{"formula": "monoclinic zirconia", "sg": "P2₁/c", "case": "H-Ta pair (Hᵢ–Ta_Zr), charge +1, spin 1/2, about C1 symmetry, nucleus: Zr with 7 O at 2.05 to 2.25 Å, 3.4 Å from the atom with the most spin", "xc": "DFT-HSE06", "remark": "this charge is never the stable one", "net unpaired spin inside the atomic Voronoi polyhedron [electrons]": 0.015, "s-projected spin magnetization within the atom's PAW sphere [electrons]": 0.003, "d-projected spin magnetization within the atom's PAW sphere [electrons]": 0.011}
{"formula": "4H-silicon carbide", "case": "P-Cl pair (P_Si–Cl_C), 4H polytype, charge +1, spin 1/2, on the hexagonal site of C and the hexagonal site of Si, about Cs symmetry, nucleus: Si with 4 C at 1.89 to 1.90 Å, 2.65 Å from the atom with the most spin", "xc": "PBEsol on HSE06 geometries", "net unpaired spin inside the atomic Voronoi polyhedron [electrons]": 0.046}
{"formula": "quartz (silica)", "sg": "P3₂21", "case": "Tc incorporated on the Si sublattice, charge 0, spin 1/2, about C2 symmetry, nucleus: Si with 4 O at 1.60 to 1.62 Å, 3.16 Å from the atom with the most spin, mean of 2 alike", "xc": "PBEsol on HSE06 geometries", "remark": "the ground state is unsure", "net unpaired spin inside the atomic Voronoi polyhedron [electrons]": 0.005}
{"formula": "zincblende indium phosphide", "case": "In on the P site, charge -1, spin 1/2, about Cs symmetry, nucleus: In with 3 P at 2.56 to 2.61 Å and 1 In at 2.65 Å, 2.65 Å from the atom with the most spin, mean of 2 alike", "xc": "PBEsol on HSE06 geometries", "net unpaired spin inside the atomic Voronoi polyhedron [electrons]": 0.038}
{"formula": "HfO2", "sg": "Pca21", "case": "Al on Hf's site next to N on O's site, charge +1, spin 1/2, on the O site with 3 Hf at a mean 2.10 Å, about C1 symmetry, nucleus: Hf with 7 O at 2.09 to 2.29 Å, 3.12 Å from the atom with the most spin", "xc": "DFT-HSE06", "remark": "the electron may be partly the host's own", "net unpaired spin inside the atomic Voronoi polyhedron [electrons]": 0.007, "s-projected spin magnetization within the atom's PAW sphere [electrons]": 0.001, "local p-channel spin population (PAW-sphere projection) [electrons]": 0.001, "d-projected spin magnetization within the atom's PAW sphere [electrons]": 0.006}
{"formula": "ZrSiO4", "sg": "I41/amd", "case": "F on O's site next to a vacancy of Zr, charge 0, spin 1/2, about C1 symmetry, nucleus: Si with 4 O at 1.60 to 1.69 Å, 1.69 Å from the atom with the most spin", "xc": "DD-PBE0 on HSE06 geometries", "remark": "this charge is never the stable one", "net unpaired spin inside the atomic Voronoi polyhedron [electrons]": -0.005}
{"formula": "alpha-germanium", "case": "Ru at a substitutional site, at the measured lattice, charge -1, spin 1/2, about C3v symmetry, nucleus: Ge with 4 Ge at 2.44 to 2.45 Å, 7.94 Å from the atom with the most spin, mean of 3 alike", "xc": "PBEsol on HSE06 geometries", "remark": "sensitive to the k-mesh", "net unpaired spin inside the atomic Voronoi polyhedron [electrons]": 0.011}
{"formula": "zincblende Si₀.₅Ge₀.₅", "case": "Au incorporated on the Si sublattice, an ordered alloy, charge 0, spin 1/2, about Cs symmetry, nucleus: Ge with 3 Si at 2.38 to 2.41 Å and 1 Au at 2.51 Å, with the most spin, mean of 2 alike", "xc": "DD-PBE0 on HSE06 geometries", "remark": "not the lowest state that a search found; the ground state is unsure; sensitive to the k-mesh", "net unpaired spin inside the atomic Voronoi polyhedron [electrons]": 0.154}
{"formula": "A-lanthanum oxide", "case": "O-O pair (Oᵢ–Oᵢ), charge -1, spin 1/2, about C1 symmetry, nucleus: La with 8 O at 2.34 to 2.87 Å, 2.71 Å from the atom with the most spin", "xc": "r2SCAN on HSE06 geometries", "remark": "this charge is never the stable one", "net unpaired spin inside the atomic Voronoi polyhedron [electrons]": -0.005}
{"formula": "hafnium silicate (HfSiO₄)", "sg": "I4₁/amd", "case": "vanadium incorporated on the Hf sublattice, charge 0, spin 1/2, about D2d symmetry, nucleus: Hf with 8 O at 2.11 to 2.27 Å, 3.58 Å from the atom with the most spin, mean of 4 alike", "xc": "r2SCAN on HSE06 geometries", "net unpaired spin inside the atomic Voronoi polyhedron [electrons]": 0.000}
{"formula": "carbon (C)", "sg": "Fd3̄m", "case": "N-Be pair (N_C–Be_C), charge +1, spin 1, about C3v symmetry, nucleus: C with 4 C at 1.49 to 1.55 Å, 1.49 Å from the atom with the most spin, mean of 3 alike", "xc": "r2SCAN on HSE06 geometries", "net unpaired spin inside the atomic Voronoi polyhedron [electrons]": 0.007}
{"formula": "diamond cubic Si", "sg": "Fd-3m", "case": "As on Si's site next to S on Si's site, charge 0, spin 1/2, about Cs symmetry, nucleus: Si with 1 S at 2.30 Å and 3 Si at 2.33 to 2.35 Å, with the most spin, mean of 2 alike", "xc": "r2SCAN on HSE06 geometries", "remark": "the cell is far too small for this state", "net unpaired spin inside the atomic Voronoi polyhedron [electrons]": 0.096}
{"formula": "ordered Hf₀.₅Zr₀.₅O₂", "sg": "Pc", "case": "vacancy-Ta pair (Vac_O–Ta_Hf), polar orthorhombic phase, Hf and Zr in alternate (001) planes, charge 0, spin 1/2, on the O site with 2 Hf and 2 Zr at a mean 2.19 Å, about C1 symmetry, nucleus: Zr with 6 O at 2.07 to 2.21 Å, 3.32 Å from the atom with the most spin", "xc": "PBEsol on HSE06 geometries", "net unpaired spin inside the atomic Voronoi polyhedron [electrons]": 0.070}
{"formula": "wurtzite GaN", "sg": "P63mc", "case": "Al on Ga's site next to Cd on Ga's site, charge 0, spin 1/2, about Cs symmetry, nucleus: Cd with 4 N at 2.14 to 2.26 Å, part of the defect, 2.26 Å from the atom with the most spin", "xc": "r2SCAN on HSE06 geometries", "net unpaired spin inside the atomic Voronoi polyhedron [electrons]": 0.035}
{"formula": "zincblende gallium phosphide", "sg": "F4̄3m", "case": "vacancy-Cd pair (Vac_P–Cd_Ga), charge +1, spin 1/2, about Cs symmetry, nucleus: Ga with 4 P at 2.36 to 2.39 Å, 3.68 Å from the atom with the most spin, mean of 2 alike, the higher in isotropic coupling's size of 2 such", "xc": "PBEsol on HSE06 geometries", "remark": "this charge is never the stable one", "net unpaired spin inside the atomic Voronoi polyhedron [electrons]": 0.007}
{"formula": "cubic yttrium oxide", "case": "Sn incorporated on the Y sublattice, charge -2, spin 1/2, on the Y site with 6 O at a mean 2.28 Å, about C3 symmetry, nucleus: Y with 6 O at 2.21 to 2.36 Å, 3.56 Å from the atom with the most spin, mean of 3 alike", "xc": "r2SCAN on HSE06 geometries", "remark": "this charge is never the stable one", "net unpaired spin inside the atomic Voronoi polyhedron [electrons]": 0.061}
{"formula": "α-Al2O3", "sg": "R-3c", "case": "C on O's site next to Ge on Al's site, charge 0, spin 1/2, about C1 symmetry, nucleus: C with 1 Ge at 1.83 Å and 3 Al at 1.91 to 2.03 Å, part of the defect and with the most spin", "xc": "r2SCAN on HSE06 geometries", "net unpaired spin inside the atomic Voronoi polyhedron [electrons]": 0.744}
{"formula": "cassiterite (tin dioxide)", "case": "In incorporated on the Sn sublattice, charge +1, spin 1, about C2v symmetry, nucleus: Sn with 6 O at 2.05 to 2.08 Å, 3.64 Å from the atom with the most spin, mean of 4 alike", "xc": "DD-PBE0 on HSE06 geometries", "net unpaired spin inside the atomic Voronoi polyhedron [electrons]": -0.001}
{"formula": "IGZO (InGaZnO₄)", "sg": "P2/m", "case": "W-N pair (W_In–N_O), Ga and Zn ordered in rows, charge +1, spin 1/2, on the In site with 6 O at a mean 2.19 Å and the O site with 1 Ga and 3 In at a mean 2.15 Å, about Cs symmetry, nucleus: W with 1 N at 1.80 Å and 5 O at 2.02 to 2.33 Å, part of the defect and with the most spin", "xc": "DFT-HSE06", "remark": "sensitive to the k-mesh", "net unpaired spin inside the atomic Voronoi polyhedron [electrons]": 0.789, "s-projected spin magnetization within the atom's PAW sphere [electrons]": 0.069, "local p-channel spin population (PAW-sphere projection) [electrons]": 0.002, "d-projected spin magnetization within the atom's PAW sphere [electrons]": 0.755}
{"formula": "w-aluminum nitride", "case": "Hf-Hf pair (Hf_Al–Hf_Al), charge 0, spin 1, about Cs symmetry, nucleus: Hf with 5 N at 2.05 to 2.90 Å, part of the defect and with the most spin, mean of 2 alike", "xc": "DD-PBE0 on HSE06 geometries", "remark": "the ground state is unsure", "net unpaired spin inside the atomic Voronoi polyhedron [electrons]": 0.549}
{"formula": "antiferrodistortive strontium titanate", "case": "vanadium incorporated on the Ti sublattice, charge -1, spin 1, about C1 symmetry, nucleus: V with 6 O at 1.96 to 2.03 Å, part of the defect and with the most spin", "xc": "DD-PBE0 on HSE06 geometries", "remark": "some of the distortion may be the host's own", "net unpaired spin inside the atomic Voronoi polyhedron [electrons]": 1.686}